Simulation summary

Hf2 S8 Sn1 Zr1 (space group P-1, #2), P-1-type ordering / SevenNet-l3i5+D3(BJ) (machine-learned potential) / energy relative to the C2/m ordering 0.807 meV per atom
Cl1 Ru1 Te1 (space group P-1, #2), P-1 atomic arrangement with 62% mixed pairs / r2SCAN+rVV10 (remark: doubtful: two programs disagree under rev-vdW-DF2) / energy relative to the C2/m ordering 38.22 meV per atom
Mo1 Se6 V2 (space group P1, #1), Cm-type ordering / HSE06+D3(BJ) (remark: doubtful: it includes the strain energy of another functional's geometry) / energy relative to the C2/m ordering 11.96 meV per atom
KAgHgS2 (space group P1) / LDA (remark: doubtful: it includes the strain energy of another functional's geometry) / energy relative to the C2/m ordering 6.172 meV per atom
Nb1 V10 W1 (space group C2/m, #12), Immm-type ordering / HSE06 (remark: doubtful: it includes the strain energy of another functional's geometry) / energy relative to the C2/m ordering -0.797 meV per atom
B3 Mo1 V1 (space group Amm2, #38), Amm2 atomic arrangement with 39% mixed pairs / HSE06 (remark: doubtful: it includes the strain energy of another functional's geometry) / energy relative to the C2/m ordering 20.32 meV per atom
As2 S2 Sb4 Se1 (space group P-1, #2), P-1-type ordering / optB88-vdW (remark: doubtful: it includes the strain energy of another functional's geometry) / energy relative to the C2/m ordering -7.495 meV per atom
ordered Mg$_{0.5}$Zn$_{0.25}$Cd$_{0.25}$O (space group P-1, #2) / vdW-DF (remark: doubtful: it includes the strain energy of another functional's geometry) / energy relative to the C2/m ordering 5.345 meV per atom
Y2Ag2MgGa2 (space group P1), Cm order / HSE06 (remark: doubtful: it includes the strain energy of another functional's geometry) / energy relative to the C2/m ordering 36.49 meV per atom
As4 Ca2 In2 Sr1 (space group P-1, #2), P-1-type ordering / HSE06 (remark: doubtful: it includes the strain energy of another functional's geometry) / energy relative to the C2/m ordering 15.12 meV per atom
Pb1 Sn1 Te2 (space group P-1, #2), P-1-type ordering / PET-OMAD-S (machine-learned potential) / energy relative to the C2/m ordering 0.923 meV per atom
Co2 Cu2 Ni1 (space group P-1, #2), P-1 atomic arrangement with 61% mixed pairs / r²SCAN / energy relative to the C2/m ordering -3.661 meV per atom / Hill-averaged Poisson ratio 0.334 / longitudinal sound velocity v$_l$ (polycrystalline) 5.482 km/s / aggregate shear-wave velocity V$_S$ 2.739 km/s / Debye temperature from elastic constants 410.5 K
Bi1 In2 Se1 (space group Fd-3m, #227) / rev-vdW-DF2 (remark: doubtful: it includes the strain energy of another functional's geometry) / energy relative to the C2/m ordering 36.23 meV per atom
ordered Sn$_{0.5}$Ge$_{0.5}$Se (space group C2, #5) / SCAN (remark: doubtful: it includes the strain energy of another functional's geometry) / energy relative to the C2/m ordering -6.618 meV per atom
Cl1 I1 Zr1 (space group P1, #1), P1-type ordering / LDA (remark: doubtful: it includes the strain energy of another functional's geometry) / energy relative to the C2/m ordering 20.32 meV per atom
PtNb2S6 (space group P1) / optB88-vdW (remark: doubtful: it includes the strain energy of another functional's geometry) / energy relative to the C2/m ordering 0.113 meV per atom